Computed values

PbHCl (P6₃/mmc), point defect V_{H} (q = 0), 24-atom simulation cell, with respect to the elemental phases by vdW-DF-C09 (remark: doubtful: it includes the strain energy of another functional's geometry) → E_form -0.2 eV